According to EV93, a (10-11)-oriented surface of Pd7Ag2 (No. 162) (film 10.6 angstroms in thickness) has a theoretical VBM–CBM gap of 0.00 eV.

At the GGA-PBEsol level, cubic Laves phase ScAl2 shows a mean density of states in a window of roughly ±0.4 eV centred on E_F of 0.546 states/eV per atom.

At the r²SCAN level, Ga_In in InSn (No. 187) (1 out of 18) (remark: doubtful: the k-mesh, or the interpolation on it, may be too coarse) shows a lattice constant a of 3.254 Å and a cell parameter along the c axis of 5.792 Å.

At the r²SCAN level, Sc4CoCu3 (No. 123) shows a shear sound speed (polycrystalline) of 2.987 km s⁻¹ and a Debye temperature Θ_D from the average sound velocity of 388.5 K.

According to r²SCAN, a neutral H interstitial in Pd2Ni (I4/mmm) (27-atom cell) has a max. displacement of host atoms of 0.034 Å.

At the r²SCAN level, the (010) surface of Ta4Ga2N (Pbam) (14.7 Å film) shows a WF of 4.38 eV.

According to GGA-PBEsol, Ti_Zr in ZrPtPd2 (No. 123) (1 out of 8) (remark: doubtful: the average over energy may be far from the value at the Fermi level itself, and can even change the other way) has a mean density of states in a window of roughly ±0.4 eV centred on E_F of 0.476 states/eV per atom.

According to B3LYP, Sr2Y2Cu2SeSTe4 (No. 38) has a theoretical VBM–CBM gap of 1.81 eV.

According to HSE03, a (11-20)-oriented surface of NiGeO3 (No. 148) (film 9.9 angstroms in thickness) has a theoretical VBM–CBM gap of 3.36 eV.

According to optB88-vdW, neutral V_Al (next to 4 P) in Al3B2P3As2 (No. 160) (70-atom supercell) (remark: doubtful: the moment doesn't fit the electron count, so bands are partly filled on this k-mesh) has a net spin magnetization integrated over the cell of 0.501 μ_B and a largest local magnetic moment (spin contribution) of 0.052 μ_B.

According to r²SCAN+SOC, a (110)-oriented surface of RuSn (No. 221) (film 4.5 angstroms in thickness) has a specific surface energy of 1.29 J m⁻².

According to r²SCAN, Mo substituting for Zr in HfZrN2 (P-6m2) (1 in 9) has a lattice constant a of 3.144 Å, a cell parameter along the c axis of 5.474 Å, a mean dopant–neighbour distance over the 6 closest atoms of 2.246 Å and a volumetric strain based on volume per atom of -1.040 %.